Simulation summary

Within PBEsol on HSE06 geometries, substitutional gallium in cubic carbon (space group Fd-3m) (charge 0, spin 1/2, about C3v symmetry, nucleus: C with 4 C at 1.49 to 1.56 Å, 1.49 Å from the atom with the most spin, mean of 3 alike) is found to have a ¹³C Fermi contact term a of -6.72 MHz, a dipolar ¹³C hyperfine coupling constant T (A∥ = a<sub>iso</sub> + 2T) of 2.63 MHz and an atomic spin population (Voronoi partitioning) of 0.016 electrons.
Within DFT-HSE06, the aluminum-boron pair (Al<sub>Si</sub>–B<sub>Si</sub>) in 3C-carborundum (3C polytype, charge -1, spin 1/2, about Cs symmetry, nucleus: C with 3 Si at 1.85 to 1.86 Å and 1 Al at 1.96 Å, 3.28 Å from the atom with the most spin, mean of 2 alike) is found to have a ¹³C Fermi contact term a of 5.28 MHz, a dipolar ¹³C hyperfine coupling constant T (A∥ = a<sub>iso</sub> + 2T) of 3.67 MHz, an atomic spin population (Voronoi partitioning) of 0.032 electrons, a N<sub>s</sub>↑ − N<sub>s</sub>↓ in the atom's PAW sphere of 0.001 electrons and a p contribution to the site's PAW-sphere spin magnetisation of 0.019 electrons.